DFT results

compound  space group  case  functional  remark  result
PbO (lead monoxide)  Pmn21, no. 31  -  DFT-LDA  doubtful  CBM effective mass 0.26 m0
TiIrO4  P-421m, no. 113  -  r²SCAN  -  unit-cell parameter a 4.603 angstrom; c 6.042 angstrom
wurtzite boron arsenide  P63mc, no. 186  S(As) center, biaxial ε_∥ = -2% on (0001), doping level 1/18  GGA-PBE  -  substitution energy 1.46 eV
HfMoO5  Cm  -  PET-MAD-S 1.6 (machine-learned potential)  -  softest optical mode frequency at q = 0 (negative if unstable) -129.2 cm^-1
Ca2Mg4AsBi3  P3m1, no. 156  neutral Va(Bi) center (site 3 of 3), 30-atom simulation cell  r²SCAN  doubtful  net spin magnetic moment per cell 0.444 μB; maximum site-projected spin moment 0.017 μB
AuGa  Pnma, no. 62  (001)-oriented surface, thickness t = 12.7 Å  GGA-PBEsol  -  WF 4.36 eV
HfZrS3Se  Pm, no. 6  -  PET-MAD-S 1.6+D3(BJ) (machine-learned potential)  -  formation energy per atom -1.81 eV atom⁻¹
ScTaO4  Pc  N substituting for O (site 1 of 4), 6.25% N  r²SCAN  -  calculated maximum gap around the Fermi energy 1.748 eV; calculated gap between the highest occupied and lowest unoccupied levels 1.449 eV
AgCu7O4  P2/m  neutral Cu vacancy (site 3 of 4), 24-atom cell, from the pure elements  PET-OMAD-S+D3(BJ) (machine-learned potential)  -  E_form 0.23 eV
PbBr2 (lead(II) bromide)  P63mc, no. 186  two-dimensional (2D) nanosheet, 2-layer-thick film  r²SCAN  -  ionisation energy 7.24 eV
CsCl-type SiRu  Pm-3m  -  RPBE  doubtful  electronic density of states near the Fermi level (within about 0.2 eV) 0.127 states/eV per atom
MgCdZnTe3  P63mc  Se substituting for Te (next to 1 Cd and 3 Mg), 1 in 18  PET-OMAD-S+D3(BJ) (machine-learned potential)  -  substitution energy -0.74 eV
HfZr2N3  I4/mmm, no. 139  P(N) center (next to 1 Hf and 5 Zr), substituted fraction x = 1/15  r²SCAN  -  electronic density of states near the Fermi level (within about 0.4 eV) 0.305 states/eV per atom
VCl3 (vanadium(III) chloride)  R-3, no. 148  two-dimensional (2D) nanosheet, 2-layer-thick film  PBE+D3(BJ)  -  electronic density of states near the Fermi level (within about 0.2 eV) 0.964 states/eV per atom; spin polarization near E_F 100 %; maximum site-projected spin moment 1.851 μB
CoNi2  P-3m1, no. 164  (0001)-oriented surface, thickness t = 18.0 Å  r²SCAN  -  magnetization M 1.08 Bohr magnetons per atom
Cr3Si-type triniobium aluminide  -  -  MACE-MPA-0 (machine-learned potential)  -  atomic volume 17.6 Å^3/atom